Calculations on orthorhombic Al3PAsSb [#20] with PBEsol yield a bulk modulus of 69 GPa. With PBEsol, we obtain for Ta6AgAu3 [Amm2] (remark: doubtful: it relaxed to a cell whose proportions differ from the given one's by over 8%) a bulk modulus of 209 GPa. Calculations on tetragonal MgLaIrGe2 [#119] with SevenNet-0 (machine-learned potential) yield a bulk modulus of 102 GPa. Calculations on tetragonal Ti6VCrMn8 [#139] with r2SCAN yield a bulk modulus of 212 GPa. With MACE-MPA-0 (machine-learned potential), we obtain for cubic Ca4MgAu [#216] a bulk modulus of 27 GPa. Calculations on In12Se3S [R-3m] with PBEsol yield a bulk modulus of 41 GPa. With MACE-MPA-0 (machine-learned potential), we obtain for BaSr3Sb2O [I4mm] a bulk modulus of 38 GPa. Calculations on tetragonal WPt5Cu4 [#123] with EAM (force field) yield a bulk modulus of 195 GPa. With PBEsol, we obtain for rhombohedral Sc2InS [#160] a bulk modulus of 81 GPa. Calculations on orthorhombic Mg5ZrTa3 [#44] with r2SCAN yield a bulk modulus of 75 GPa. Calculations on monoclinic Sb4S2SeTe3 [#8] with PET-OMAD-S+D3(BJ) (machine-learned potential) yield a bulk modulus of 49 GPa. With PET-OMat-S (machine-learned potential), we obtain for tetragonal Ti5GeSb2 [#140] a bulk modulus of 115 GPa. With r2SCAN, we obtain for TaW3Nb [Fmm2] a bulk modulus of 263 GPa. Calculations on tetragonal TiNi2Si2 [#139] with PBEsol yield a bulk modulus of 181 GPa. With PET-OMAD-S (machine-learned potential), we obtain for hexagonal Zr6ZnBi2 [#189] a bulk modulus of 98 GPa. Calculations on trigonal BaBePH [#156] with rVV10+SOC yield a bulk modulus of 59 GPa. With PBEsol, we obtain for cubic NH4At [#215] a bulk modulus of 17 GPa. With PET-MAD-S 1.6 (machine-learned potential), we obtain for tetragonal K2TeBr4 [#139] a bulk modulus of 12 GPa. Calculations on BaFeO6I [P312] with PET-OMat-S+D3(BJ) (machine-learned potential) (remark: not the ground state) yield a bulk modulus of 86 GPa. Calculations on orthorhombic TiNbAl3Pt3 [#25] with PET-OMAD-S (machine-learned potential) yield a bulk modulus of 165 GPa. With HSE06, we obtain for orthorhombic K2TeI3Br [#42] a bulk modulus of 8 GPa. Calculations on cubic Sr2ZrMnO6 [#225] with PBEsol (remark: not the ground state) yield a bulk modulus of 180 GPa. Calculations on orthorhombic Sc2Ru3Al [#65] with PET-MAD-S 1.6 (machine-learned potential) yield a bulk modulus of 153 GPa. Calculations on Li4SrAs2 [R-3m] with PBEsol yield a bulk modulus of 39 GPa. Calculations on trigonal Zr6CO2 [#162] with SevenNet-0 (machine-learned potential) yield a bulk modulus of 145 GPa. Calculations on MgGeAsP [I212121] with PBEsol yield a bulk modulus of 63 GPa. Calculations on rhombohedral IrPt2Sn4 [#166] with PBEsol yield a bulk modulus of 132 GPa. With PET-OMat-S (machine-learned potential), we obtain for monoclinic B4Si4Ge4As3P [#3] a bulk modulus of 100 GPa. Calculations on rhombohedral V2GaC [#166] with PET-MAD-S 1.6 (machine-learned potential) yield a bulk modulus of 149 GPa. With MACE-MPA-0 (machine-learned potential), we obtain for rhombohedral Pt2PdSi4 [#166] a bulk modulus of 152 GPa. Calculations on ScZr2Zn5 [I4/mmm] with PET-MAD-S 1.6 (machine-learned potential) yield a bulk modulus of 84 GPa. Calculations on orthorhombic FeRu3Co2Ni2 [#42] with PET-OMat-S (machine-learned potential) yield a bulk modulus of 176 GPa.